Calculated properties

Compound & Symmetry & System & measured & Functional & Remark & Result \\
\hline
Ag5CuAl4 & Pm & - & - & HSEsol & - & DOS near EF (about ±0.4 eV) 0.226 states/eV per atom \\
Cd2HgTe3 & Pmn21 & (100) surface, 9.2 Å film & - & r²SCAN+rVV10 & - & ionisation energy 5.4 eV \\
ordered Ga0.75Al0.25As0.5Sb0.5 & Cmm2 & neutral Ga antisite on the Al site, vs. pure elements, 32 atoms/cell & - & r2SCAN & - & energy of formation 0.2 eV \\
(11-20)-oriented FeCuSb surface & R3m & slab thickness = 6.1 Å & - & r2SCAN & doubtful: the cells may differ in a second way, such as a distortion that only some of them made, so their differences needn't come from the stated change & E_surf 0.9 J/m2 \\
Hf5N4 & I4/m & (100) surface, 10.6 Å film & - & BEEF-vdW & - & WF 3.1 eV \\
CaZrNbVO8 & I-4m2 & - & - & SevenNet-l3i5 (machine-learned potential) & - & bulk elastic modulus 127 GPa \\
Pb3SnSe4 & P4/mmm & (110) surface, 15.1 Å film & - & MACE-MPA-0 (machine-learned potential) & - & E_surf 0.2 J/m2 \\
MgAgSn & F-43m & (110) surface, 13.7 Å film & - & PBEsol & - & E_surf 0.9 J/m2 \\
ordered Hf2CSi0.5Ge0.5 & P-6m2 & - & - & PBEsol & - & stiffness matrix element C33 300.7 GPa; stiffness matrix element C44 126.6 GPa; ν_VRH 0.235; polycrystalline longitudinal sound velocity 5.263 km/s; polycrystalline shear wave velocity 3.096 km/s; elastic-constant Debye temperature TD 411.3 K \\
Al2Ta3C & P4_132 & Rh at the Al position, 1/8 substitution & - & r2SCAN & - & calculated ε(lowest unoccupied) − ε(highest occupied) 0.000 eV \\
Ru2SrGe2 & I4/mmm & - & - & HSEsol & - & DOS near EF (about ±0.4 eV) 0.214 states/eV per atom \\
chalcopyrite copper gallium disulfide & - & Re at the Ga position, 1/8 substitution & undoped CuGaS2 (I-42d): band gap 2.53 eV & HSE06 & - & calculated largest spacing between adjacent energy levels near the Fermi level 1.347 eV; calculated ε(lowest unoccupied) − ε(highest occupied) 1.347 eV \\
(110)-oriented SnPdBa surface & P2_13 & slab thickness = 10.0 Å & - & HSE06 & doubtful: it includes the strain energy of another functional's geometry & E_surf 0.7 J/m2 \\
AuSe6Br2 & P-1 & Te at the Br position, 1/6 substitution & - & rVV10 & doubtful: the average over energy may be far from the value at the Fermi level itself, and can even change the other way & DOS near EF (about ±0.4 eV) 0.333 states/eV per atom \\
(100)-oriented Pd5Co surface & Cmmm & slab thickness = 7.6 Å & - & r2SCAN & - & magnetization M 0.7 μB/atom \\
Ga3CaBa3 & P6_3/mmc & neutral interstitial Ga, vs. pure elements, 42 atoms/cell & - & rev-vdW-DF2 & doubtful: it includes the strain energy of another functional's geometry & energy of formation 0.6 eV \\